[GGA-PBEsol] Mg3CdHg2S6 (space group C2/m): volume = 23.9 Å³/atom
[r2SCAN+SOC] Ca-Mg-La compound CaMgLa2 (space group Pmm2, orthorhombic): E_f = 0.01 eV per atom
[HSE03] InVO2 (indium vanadium oxide) (space group R-3m, rhombohedral), [0001]–[1-100] shear strain: +3%: D(E) averaged from about 0.2 eV below to about 0.2 eV above EF = 0.043 states/eV per atom, spin polarization near the Fermi level = -20.82 %, maximum atom-resolved spin moment = 1.667 μB, E_strained − E_unstrained = 1.549 meV/atom, shear stress τ = 1.253 GPa
[r2SCAN+D3(BJ)-ATM+SOC] Mg-Sc-Cu-Ag compound MgScCu2Ag2 (space group Imm2, orthorhombic): volume = 16.5 Å³/atom
[MACE-MPA-0 (machine-learned potential)] Mn-V-Co-Ga compound MnVCo6Ga4 (space group C2/m, monoclinic): isotropic aggregate VS = 2.981 km/s, elastic Debye temperature θD = 434.1 K
[GGA-PBEsol] HfSiC2 (space group Pmn2_1, orthorhombic): calculated bandgap energy = 0.00 eV
[HSE06] 2H-VS2 (space group P63/mmc): magnetization M = 0.33 μB/atom
[PET-OMat-S (machine-learned potential)] Hg4Te3Se (space group P-43m, cubic): bulk modulus = 35 GPa
[GGA-PBEsol] EuAg2GaGe (europium silver gallium germanide) (space group I4mm, tetragonal) (remark: without LO-TO splitting): highest Γ-point phonon frequency = 239 cm⁻¹
[r²SCAN] SrAuP (strontium gold phosphide) (space group P-6m2, hexagonal): lowest optical phonon frequency at Γ (imaginary shown as negative) = 47.34 cm⁻¹
[r²SCAN] Ba3Mg3Pd3Zn2Cd (space group Cm): D(E) averaged from about 0.4 eV below to about 0.4 eV above EF = 0.531 states/eV per atom, ω_max(Γ) of the simulation cell = 284.9 cm⁻¹, formation energy referenced to the R3m phases of BaMgPdZn and BaMgPdCd = 1.965 meV/atom
[AM05] BaO2 (barium peroxide) (space group Pa-3, cubic): calculated bandgap energy = 2.54 eV
[HSE06] Mg-Ir-Sn compound MgIr2Sn2 (space group P-3m1, trigonal): C33 = 310.8 GPa, C44 = 55.64 GPa, Poisson's ratio from the Hill-averaged bulk and shear moduli = 0.318, longitudinal sound velocity vl (polycrystalline) = 4.406 km/s, isotropic aggregate VS = 2.275 km/s, elastic Debye temperature θD = 286.1 K
[GGA-PBEsol] Cd6S3Se2Te (space group P-4m2): electron effective mass m* = 0.07 m_0
[LDA] V2RhC (space group P63/mmc): D(E) averaged from about 0.2 eV below to about 0.2 eV above EF = 0.778 states/eV per atom
[rVV10] HfZrBr8 (hafnium zirconium bromide) (space group P2, monoclinic) (remark: doubtful): electron effective mass m* = 4.67 m_0